Simulation summary

| Compound | Space group | System | Functional | Remark | Surface energy per unit area [J/m^2] |
|---|---|---|---|---|---|
| AuLiGa | F-43m | (110) surface, 14.9 Å film | RPBE+D3 | doubtful: it includes the strain energy of another functional's geometry | 0.96 |